According to r²SCAN, Ba3Zn5 (P63/mmc) has an unscreened Drude plasma energy of 3.08 eV, a minimum unscreened ħω_p over polarizations of 1.72 eV, a first (lowest) plasmon energy of 9.27 eV, a plasmonic quality factor −ε$_1$/ε$_2$ at 633 nm of 0.70, a total solar absorptance of an opaque surface of 41 % and a luminous transmittance of a 10 nm thick film of 44 %.